First-principles data

BaSrNb4O12 (P2/m) was studied in PBEsol, where its formation energy from the elements equals -2.9 eV atom⁻¹.
Within HSE06, Ca2TiO4 (I4/mmm) is found to have a lattice constant a of 3.816 angstrom, a c-axis length of 11.90 angstrom, a calculated density of 3.682 g/cc, a ⟨dNN⟩ of 2.019 angstrom and a mean bond length at the Ti site for 6-fold coordination of 1.925 angstrom.
ZrHf2Ru3 (P4/mmm) (same cell size and shape as ZrTi2Ru3) was studied in r2SCAN+SOC, where its mean density of states in a window of roughly ±0.2 eV centred on EF equals 0.216 states/eV per atom.
Within PBEsol, Zn3Te2Se (Immm) is found to have a mean density of states in a window of roughly ±0.2 eV centred on EF of 0.391 states/eV per atom, a GH of 30.66 GPa, a Hill Young's modulus EH of 79.91 GPa, a Poisson's ratio (Hill) of 0.303, a polycrystalline longitudinal elastic wave velocity vl of 3.963 km s⁻¹ and a polycrystalline shear wave velocity of 2.106 km s⁻¹.
Ag3Cd (Pm-3m) was studied in HSE12, where its average volume per atom equals 18 Å³/atom.
VTiCN (R3m) was studied in HISS, where its average volume per atom equals 9 Å³/atom.
Within DD-PBE0, CsH2N (Cm) (+1% biaxial strain in the (100) plane) is found to have a calculated bandgap energy of 4.9 eV.
Within PBEsol, K2HfTaO6 (Fm-3m) is found to have a Poisson's ratio (Hill) of 0.258, a polycrystalline longitudinal elastic wave velocity vl of 6.773 km s⁻¹, a polycrystalline shear wave velocity of 3.869 km s⁻¹ and a Debye temperature from elastic constants of 538.7 K.
Fe2GaGe (Fm-3m) was studied in HSE06 (remark: without LO-TO splitting), where its highest phonon wavenumber at q = 0 (without LO–TO splitting) equals 254 cm-1.
Within r2SCAN-L, MgInCu3Ag (R3m) is found to have a mean density of states in a window of roughly ±0.2 eV centred on EF of 0.422 states/eV per atom.
NbMo2 (P4/mmm) was studied in HSE06 (remark: doubtful: it includes the strain energy of another functional's geometry), where its formation energy from the elements equals -0.1 eV atom⁻¹.
Within CAM-B3LYP, Cd3Mn2SeTe4 (I-4m2) (remark: not the ground state) is found to have a calculated bandgap energy of 3.9 eV.
RuSi2 (I4/mcm) (same cell size and shape as CoSi2) was studied in PBEsol, where its wavenumber of the lowest-lying optical phonon at the Brillouin zone centre (negative if imaginary) equals -115.4 cm-1.
Hg4Se3S (Amm2) (-1.5% [010] uniaxial strain) was studied in Stillinger-Weber (force field), where its average volume per atom equals 29 Å³/atom.
Within AM05, Zn2Sn2Se3Te (Cm) is found to have an average volume per atom of 27 Å³/atom.
CaAg2Se2 (P-3m1) was studied in PET-MAD-S 1.6 (machine-learned potential), where its elastic constant C44 equals 20.42 GPa, its Poisson's ratio (Hill) equals 0.330, its polycrystalline longitudinal elastic wave velocity vl equals 3.758 km s⁻¹, its polycrystalline shear wave velocity equals 1.893 km s⁻¹ and its Debye temperature from elastic constants equals 221.2 K.